Calculated properties

At the DFT-r2SCAN level, an ordered alloy with Ga on 1 of 6 Al sites in AlN [P63mc] (wurtzite structure, neutral Al5GaN6 cell of symmetry P31m) (remark: good to about 1 Å³) shows a misfit volume per Ga solute atom with respect to the pure host of 2.1 Å³.